## hexagonal Ti4C3S (space group No. 194)
r2SCAN results
dNN(Ti–C): 2.10 Å
dNN(Ti–S): 2.51 Å

## trigonal TiHfCSe (space group No. 164)
r2SCAN results
volume-specific absorption cross-section σ_abs/V of a small sphere in H₂O (400–700 nm): 19 μm²/μm³
volume-specific absorption cross-section σ_abs/V of a small sphere in H₂O (700–1350 nm): 5.8 μm²/μm³

## tetragonal PtPd6Cr (space group No. 123)
r2SCAN results
formation energy: -0.09 eV per atom

## Ca3Pd2Ag (space group P4/mmm)
r2SCAN results
volume-specific absorption cross-section σ_abs/V of a small sphere in H₂O (400–700 nm): 42 μm²/μm³
volume-specific absorption cross-section σ_abs/V of a small sphere in H₂O (700–1350 nm): 3.3 μm²/μm³

## ScNi2Si3 (space group I4/mmm)
r2SCAN results
elastic tensor component C11: 257 GPa
elastic tensor component C12: 54.1 GPa
elastic tensor component C13: 119 GPa
elastic tensor component C33: 276 GPa
elastic tensor component C44: 93.4 GPa
elastic tensor component C66: 72.5 GPa

## rhombohedral ZrK2Te3O12 (space group No. 166)
r2SCAN results
effective mass of electrons in the (001) plane: 0.52 m0
electron effective mass me* along the c direction: 0.46 m0

## orthorhombic Pt5Ni (space group No. 65)
r2SCAN results
Vzz at the Ni nucleus: -7.46 ×10²¹ V/m²
Ni quadrupolar asymmetry parameter ηQ: 0.34
Ni quadrupolar coupling magnitude: 29.2 MHz
maximum nickel nuclear quadrupole resonance (NQR) frequency: 14.9 MHz

## tetragonal AlPd12Hf3 (space group No. 123)
r2SCAN results
formation energy: -0.83 eV per atom

## triclinic NiInB2O6 (space group No. 2)
r²SCAN+U results
elastic tensor component C24: 12.7 GPa
elastic tensor component C25: -12.7 GPa
elastic tensor component C26: 4.2 GPa
elastic tensor component C34: -6.6 GPa
elastic tensor component C35: 1.1 GPa
elastic tensor component C36: 0.2 GPa

## trigonal ZrSc2N3 (space group No. 164)
r2SCAN results
Zr quadrupolar coupling magnitude: 3.24 MHz
maximum zirconium nuclear quadrupole resonance (NQR) frequency: 0.973 MHz

## orthorhombic Zn3AgSr4 (space group No. 25)
r2SCAN results
interband contribution to ε2 at 0.5 eV: 68
interband contribution to ε2 at 0.75 eV: 44
interband contribution to ε2 at 1 eV: 28
interband contribution to ε2 at 1.25 eV: 18
interband contribution to ε2 at 1.5 eV: 12
interband contribution to ε2 at 2 eV: 6.8

## tetragonal Al4CuPd2 (space group No. 123)
r2SCAN results
dNN(Pd–Al): 2.55 Å
dNN(Cu–Al): 2.61 Å

## monoclinic YTlSi2O6 (space group No. 15)
r²SCAN + spin-orbit coupling results
valence-band spin-splitting energy: 0.00 meV
valence-band spin-splitting constant: 0.00 eV Å
CB spin splitting: 0.00 meV
coefficient α of the linear-in-k spin splitting in the conduction band: 0.00 eV Å

## rhombohedral TiRb6F12 (space group No. 148)
HSE06 results
calculated spin-resolved band gap (one channel): 6.73 eV

## Ba2Pd3Ga2 (space group C2/m)
r2SCAN results
N_5d(EF) of Ba in states/(eV·Ba atom): 0.70
N_4d(EF) of Pd in states/(eV·Pd atom): 0.22
N_4s(EF) of Ga in states/(eV·Ga atom): 0.060
N_4p(EF) of Ga in states/(eV·Ga atom): 0.69

## tetragonal AgIr4Sc5 (space group No. 123)
r2SCAN results
N_3d(EF) of Sc in states/(eV·Sc atom): 0.22
N_5d(EF) of Ir in states/(eV·Ir atom): 0.14
N_4d(EF) of Ag in states/(eV·Ag atom): 0.041